First-principles data

Crystal & Symmetry & Method & Result \\
\hline
hexagonal La$_3$Ni$_2$PtZn$_3$ & P$\bar{6}$2m, no. 189 & r²SCAN & Bader partial charge averaged over La sites 1.30 e; Bader partial charge averaged over Ni sites -1.06 e; Bader partial charge averaged over Pt sites -1.40 e; Bader partial charge averaged over Zn sites -0.12 e \\
tetragonal ZrIr$_2$Si$_2$ & I4/mmm, no. 139 & r²SCAN & Bader partial charge averaged over Zr sites 1.76 e; Bader partial charge averaged over Ir sites -1.69 e; Bader partial charge averaged over Si sites 0.81 e \\
monoclinic Y$_6$Bi$_2$TeSe$_3$ & C2/m, no. 12 & r²SCAN+rVV10 & Bader partial charge averaged over Y sites 1.68 e; Bader partial charge averaged over Bi sites -1.74 e; Bader partial charge averaged over Te sites -1.49 e; Bader partial charge averaged over Se sites -1.70 e \\
Eu3GdAl8 & R3m & r²SCAN & Bader partial charge averaged over Eu sites 1.05 e; Bader partial charge averaged over Gd sites 1.21 e; Bader partial charge averaged over Al sites -0.54 e \\